Simulation summary

## Sn2HgSeTe2 (space group P-3m1), (0001)-plane biaxial strain: -1.5%
GGA-PBE results
density of states within about 0.2 eV of the Fermi level: 0.439 states/eV per atom
mean in-plane stress, positive in tension: -0.699 GPa